First-principles data

Formula, Symmetry, Case, Functional, Remark, Result
InGaZnO4 in the amorphous phase, -, "Ga atom (with a share of the trapped electrons; neighbours O at 1.85, 1.88 and 1.90 Å; nearest metal In at 2.62 Å; 1.63 Å from the defect) at an O vacancy (charge 0; the missing O was bonded to 1 In, 1 Ga and 1 Zn; nearest metals In at 1.6 Å, Ga at 1.6 Å, Zn at 2.7 Å, Zn at 3.1 Å and Ga at 3.4 Å)", HSE06 on r2SCAN geometries, "such values missed their lab check; a learned potential made the glass; the sign means little, as η is near 1", quadrupole coupling C_Q of ⁷¹Ga 13.5 MHz; field-gradient asymmetry η 0.98
H-passivated Si(110) with a single H bonded to every outermost Si atom, -, "reaction Si-H* + PH2(tBu) → Si-PH(tBu)* + H2 (PH2(tBu) = (tert-butyl)phosphine), supercell area 1.25 nm², p_gas = 10 Pa", transition-state theory on optB88-vdW//r2SCAN+rVV10, r2SCAN+rVV10 missed its lab check on sticking probabilities; with estimated vibrations, "log10 of the net rate per site in s⁻¹, ignoring competing reactions (150 °C) -18.4; log10 of the net rate per site in s⁻¹, ignoring competing reactions (250 °C) -14.8; log10 of the net rate per site in s⁻¹, ignoring competing reactions (350 °C) -12.4; log10 of the net rate per site in s⁻¹, ignoring competing reactions (450 °C) -10.6"
intermetallic LaNi2Sn2, P4/nmm, at the r2SCAN equilibrium geometry, HSE06 + Boltzmann transport with a constant mean free path, the same calculation in r2SCAN missed its lab check, apparent carrier density from the size of the mean Hall coefficient at 295 K 5.85 ×10²² cm⁻³; Hall mobility at 295 K per nm of mean free path 0.801 cm²/(V s)
Mo((CH3)3CNH2)(NH2) adsorbed on Mo/N-terminated β-Mo2N(001), -, -, rev-vdW-DF2, -, shortest bond from adsorbate Mo to surface Mo 2.27 Å; shortest bond from adsorbate N to surface Mo 2.16 Å; C-C bond length within the adsorbate 1.53 Å; longest Mo-N bond length within the adsorbate 2.23 Å; C-N bond length within the adsorbate 1.50 Å
"thermal ALD of Ru on Ru(0001) from Ru(CH2CHCHCH2)(CO)3, then O2, then NH3", -, "doses: 10 Pa for 2 s then 100 Pa for 10 s then 100 Pa for 10 s, with 5 s purges", a mean-field microkinetic model on RPBE//rev-vdW-DF2 (worse than guessing on published processes), "this model missed its lab check; the precursor already loosens a ligand as it lands; the model has no sink for the precursor's carbon, so any that stays limits growth; no sign that the precursor is stable", highest temperature of the ALD window (scanned from 50 to 400 °C) 400 °C
4H-carborundum, -, "iron-for-silicon substitution, 4H polytype, charge -1, spin 5/2, on the hexagonal site of Si, about C3v symmetry, nucleus: Si with 4 C at 1.85 to 1.90 Å, 3.08 Å from the atom with the most spin, mean of 3 alike", HSE, -, net spin on the atom (in its Voronoi cell) 0.020 electrons; net s spin on the atom (in its PAW sphere) 0.002 electrons; net p spin on the atom (in its PAW sphere) 0.006 electrons; net d spin on the atom (in its PAW sphere) 0.004 electrons
germanium (Ge), Fd-3m, "relaxed (111)[11-2] shear, constant hydrostatic P = 4 GPa, stress and strain measured from the pressurized state", r²SCAN, not checked against measurements, ideal shear strength (first peak of the true stress) 6.01 GPa; engineering shear strain at the peak stress 24.5 %
Cl substituting for Co at the coincidence interface of Si-terminated CoSi2(111) with Ta-terminated WC-type TaN(0001), -, "1 solute per 0.86 nm², 7:12 surface unit cell match, twist angle 10.9°, TaN strain -2.2% and -2.2%", r²SCAN, "this method missed its lab check; an idealized interface, with no sites tried inside the TaN; the conductor would break within itself first", Rice-Wang change in the work of separation per solute atom (negative if embrittling) (solute on the CoSi2 fracture surface) -3.64 eV; change in the work of separation per area (solute on the CoSi2 fracture surface) -0.68 J/m²